{"compound": "rhombohedral HgZn4S2Te3", "space_group": "R3m, no. 160", "system": "(11-20)-oriented surface, 6.2 Å thick film", "method": "DFT-LDA", "E_vac − E_VBM [eV]": 5.49}
{"compound": "tetragonal dirubidium chromium tetrachloride", "space_group": "I4/mmm, no. 139", "system": "(100)-oriented surface, 9.9 Å thick film", "method": "HSE12s", "E_vac − E_VBM [eV]": 4.11}
{"compound": "tetragonal CrGeO4", "space_group": "I41md, no. 109", "system": "(110)-oriented surface, 4.4 Å thick film", "method": "r2SCAN+rVV10", "E_vac − E_VBM [eV]": 7.12}
{"compound": "cubic CsVCl6", "space_group": "F-43m, no. 216", "system": "(110)-oriented surface, 7.1 Å thick film", "method": "HISS", "E_vac − E_VBM [eV]": 8.60}
{"compound": "monoclinic NaGaAs", "space_group": "C2/m, no. 12", "system": "(001)-oriented surface, 14.2 Å thick film", "method": "HSE06 hybrid DFT", "E_vac − E_VBM [eV]": 3.13}
{"compound": "orthorhombic In3Ga2AsSb4", "space_group": "Imm2, no. 44", "system": "(100)-oriented surface, 8.9 Å thick film", "method": "HISS", "E_vac − E_VBM [eV]": 5.11}
{"compound": "CsAlTe2", "space_group": "I4/mcm", "system": "(100) surface, 9.0 Å film", "method": "DFT (PBEsol)", "E_vac − E_VBM [eV]": 5.30}
{"compound": "monoclinic Cd3ZnS3Te", "space_group": "Cm, no. 8", "system": "(010)-oriented surface, 8.3 Å thick film", "method": "r2SCAN meta-GGA", "E_vac − E_VBM [eV]": 6.06}
{"compound": "monoclinic InGaP2", "space_group": "Cm, no. 8", "system": "(010)-oriented surface, 6.0 Å thick film", "method": "r2SCAN+SOC", "E_vac − E_VBM [eV]": 5.52}
{"compound": "Ca2PtO4", "space_group": "Pbam", "system": "(100) surface, 5.7 Å film", "method": "HSE06 hybrid DFT", "E_vac − E_VBM [eV]": 4.88}
{"compound": "monoclinic SrH2PbO2Br2", "space_group": "Cm, no. 8", "system": "(010)-oriented surface, 10.1 Å thick film", "method": "r2SCAN meta-GGA", "E_vac − E_VBM [eV]": 5.75}
{"compound": "monoclinic thallium(I) metaphosphate", "space_group": "P21/c, no. 14", "system": "(001)-oriented surface, 18.1 Å thick film", "method": "DFT (PBEsol)", "E_vac − E_VBM [eV]": 6.70}